Calculations on Hf2IrNb (No. 123) with r²SCAN yield an average volume of hafnium atoms by Bader partitioning of 14.7 Å^3, an average volume of niobium atoms by Bader partitioning of 21.1 Å^3 and an average volume of iridium atoms by Bader partitioning of 23.6 Å^3.

Calculations on Mn9NbTa2 (No. 1) with r²SCAN yield an average volume of tantalum atoms by Bader partitioning of 16.2 Å^3, an average volume of niobium atoms by Bader partitioning of 16.0 Å^3 and an average volume of manganese atoms by Bader partitioning of 13.4 Å^3.

With r²SCAN, we obtain for CuP2 (copper diphosphide) (No. 33) an average volume of copper atoms by Bader partitioning of 14.4 Å^3 and an average volume of phosphorus atoms by Bader partitioning of 19.4 Å^3.

With r²SCAN, we obtain for Fe2Ni5Si (No. 55) an average volume of iron atoms by Bader partitioning of 10.1 Å^3, an average volume of nickel atoms by Bader partitioning of 11.2 Å^3 and an average volume of silicon atoms by Bader partitioning of 11.6 Å^3.

Calculations on InN2Sc4Sn (No. 187) with r²SCAN yield an average volume of scandium atoms by Bader partitioning of 10.9 Å^3, an average volume of indium atoms by Bader partitioning of 31.5 Å^3, an average volume of tin atoms by Bader partitioning of 30.7 Å^3 and an average volume of nitrogen atoms by Bader partitioning of 15.2 Å^3.

With r²SCAN, we obtain for Cu4HoIn (No. 216) an average volume of holmium atoms by Bader partitioning of 15.1 Å^3, an average volume of copper atoms by Bader partitioning of 14.0 Å^3 and an average volume of indium atoms by Bader partitioning of 20.1 Å^3.

Calculations on K3CdBr5 (I4/mcm) with r²SCAN+rVV10 yield an average volume of potassium atoms by Bader partitioning of 22.1 Å^3, an average volume of cadmium atoms by Bader partitioning of 20.1 Å^3 and an average volume of bromine atoms by Bader partitioning of 40.9 Å^3.

Calculations on Ca8InAl2 (Immm) with r²SCAN yield an average volume of calcium atoms by Bader partitioning of 18.8 Å^3, an average volume of indium atoms by Bader partitioning of 69.5 Å^3 and an average volume of aluminum atoms by Bader partitioning of 65.9 Å^3.

Calculations on Ce5Cl18Na3 (No. 174) with r²SCAN+U yield an average volume of sodium atoms by Bader partitioning of 10.1 Å^3, an average volume of cerium atoms by Bader partitioning of 19.0 Å^3 and an average volume of chlorine atoms by Bader partitioning of 28.3 Å^3.

With r²SCAN, we obtain for BaH8Mg2Os (No. 131) an average volume of barium atoms by Bader partitioning of 25.6 Å^3, an average volume of magnesium atoms by Bader partitioning of 5.8 Å^3, an average volume of osmium atoms by Bader partitioning of 20.4 Å^3 and an average volume of hydrogen atoms by Bader partitioning of 9.4 Å^3.

Calculations on BiHf6Sn (No. 200) with r²SCAN yield an average volume of hafnium atoms by Bader partitioning of 19.6 Å^3, an average volume of tin atoms by Bader partitioning of 28.5 Å^3 and an average volume of bismuth atoms by Bader partitioning of 29.6 Å^3.

With r²SCAN, we obtain for Mg3Pd4Sn (No. 139) an average volume of magnesium atoms by Bader partitioning of 5.6 Å^3, an average volume of palladium atoms by Bader partitioning of 23.7 Å^3 and an average volume of tin atoms by Bader partitioning of 18.4 Å^3.

Calculations on AgZn8 (No. 12) with r²SCAN yield an average volume of silver atoms by Bader partitioning of 17.6 Å^3 and an average volume of zinc atoms by Bader partitioning of 14.0 Å^3.

With r²SCAN+rVV10, we obtain for IP5Sr8 (No. 82) an average volume of strontium atoms by Bader partitioning of 20.2 Å^3, an average volume of phosphorus atoms by Bader partitioning of 40.7 Å^3 and an average volume of iodine atoms by Bader partitioning of 43.7 Å^3.

Calculations on Cs2F12SrV3 (No. 12) with r²SCAN+U yield an average volume of cesium atoms by Bader partitioning of 37.0 Å^3, an average volume of strontium atoms by Bader partitioning of 16.8 Å^3, an average volume of vanadium atoms by Bader partitioning of 8.5 Å^3 and an average volume of fluorine atoms by Bader partitioning of 15.2 Å^3.

With r²SCAN, we obtain for HfRuZr (No. 107) an average volume of hafnium atoms by Bader partitioning of 17.1 Å^3, an average volume of zirconium atoms by Bader partitioning of 16.1 Å^3 and an average volume of ruthenium atoms by Bader partitioning of 22.6 Å^3.

With r²SCAN+rVV10, we obtain for Ca2CuNi (No. 160) an average volume of calcium atoms by Bader partitioning of 24.7 Å^3, an average volume of nickel atoms by Bader partitioning of 27.2 Å^3 and an average volume of copper atoms by Bader partitioning of 24.4 Å^3.

With r²SCAN, we obtain for Ca2Ga4Ir3Mg (No. 115) an average volume of calcium atoms by Bader partitioning of 13.4 Å^3, an average volume of magnesium atoms by Bader partitioning of 6.2 Å^3, an average volume of iridium atoms by Bader partitioning of 28.1 Å^3 and an average volume of gallium atoms by Bader partitioning of 17.3 Å^3.

With r²SCAN, we obtain for AuBa2Pd2 (No. 71) an average volume of barium atoms by Bader partitioning of 26.6 Å^3, an average volume of palladium atoms by Bader partitioning of 25.0 Å^3 and an average volume of gold atoms by Bader partitioning of 29.1 Å^3.

With r²SCAN, we obtain for TiWMoCr (F-43m) an average volume of titanium atoms by Bader partitioning of 9.8 Å^3, an average volume of tungsten atoms by Bader partitioning of 19.4 Å^3, an average volume of molybdenum atoms by Bader partitioning of 17.6 Å^3 and an average volume of chromium atoms by Bader partitioning of 12.9 Å^3.

With r²SCAN, we obtain for Na2Ti(PO4)2 (P-3) an average volume of sodium atoms by Bader partitioning of 9.4 Å^3, an average volume of titanium atoms by Bader partitioning of 6.8 Å^3, an average volume of phosphorus atoms by Bader partitioning of 2.8 Å^3 and an average volume of oxygen atoms by Bader partitioning of 16.0 Å^3.

Calculations on CmTaO4 (P2/c) with r²SCAN yield an average Bader volume of Cm of 16.3 Å^3, an average volume of tantalum atoms by Bader partitioning of 9.6 Å^3 and an average volume of oxygen atoms by Bader partitioning of 13.2 Å^3.

Calculations on Mn2AmCmO6 (No. 31) with r²SCAN+U yield an average volume of manganese atoms by Bader partitioning of 7.7 Å^3, an average volume of americium atoms by Bader partitioning of 16.7 Å^3, an average Bader volume of Cm of 16.3 Å^3 and an average volume of oxygen atoms by Bader partitioning of 11.9 Å^3.

With r²SCAN, we obtain for Pb3ZrTi2O9 (Cm) an average volume of lead atoms by Bader partitioning of 20.2 Å^3, an average volume of zirconium atoms by Bader partitioning of 10.2 Å^3, an average volume of titanium atoms by Bader partitioning of 7.2 Å^3 and an average volume of oxygen atoms by Bader partitioning of 13.0 Å^3.

With r²SCAN+rVV10, we obtain for IrSe2 (iridium(IV) selenide) (No. 2) an average volume of iridium atoms by Bader partitioning of 16.6 Å^3 and an average volume of selenium atoms by Bader partitioning of 23.8 Å^3.

With r²SCAN, we obtain for HfNbPt4 (No. 12) an average volume of hafnium atoms by Bader partitioning of 11.8 Å^3, an average volume of niobium atoms by Bader partitioning of 11.9 Å^3 and an average volume of platinum atoms by Bader partitioning of 19.1 Å^3.

Calculations on YCrS3 (Pnma) with r²SCAN yield an average volume of yttrium atoms by Bader partitioning of 14.2 Å^3, an average volume of chromium atoms by Bader partitioning of 9.5 Å^3 and an average volume of sulfur atoms by Bader partitioning of 22.4 Å^3.

Calculations on Br6I2Na3U (No. 12) with r²SCAN+U yield an average volume of sodium atoms by Bader partitioning of 10.6 Å^3, an average volume of uranium atoms by Bader partitioning of 18.8 Å^3, an average volume of iodine atoms by Bader partitioning of 60.7 Å^3 and an average volume of bromine atoms by Bader partitioning of 41.1 Å^3.

With r²SCAN, we obtain for Ca2Ni3Sn (No. 166) an average volume of calcium atoms by Bader partitioning of 13.3 Å^3, an average volume of nickel atoms by Bader partitioning of 18.4 Å^3 and an average volume of tin atoms by Bader partitioning of 23.6 Å^3.

With r²SCAN, we obtain for Nb4O11Sr (No. 182) an average volume of strontium atoms by Bader partitioning of 16.6 Å^3, an average volume of niobium atoms by Bader partitioning of 8.9 Å^3 and an average volume of oxygen atoms by Bader partitioning of 13.7 Å^3.

With r²SCAN, we obtain for Cu2F8In (No. 97) an average volume of copper atoms by Bader partitioning of 9.2 Å^3, an average volume of indium atoms by Bader partitioning of 10.5 Å^3 and an average volume of fluorine atoms by Bader partitioning of 13.0 Å^3.

With r²SCAN, we obtain for MgPd8 (No. 139) an average volume of magnesium atoms by Bader partitioning of 5.2 Å^3 and an average volume of palladium atoms by Bader partitioning of 16.2 Å^3.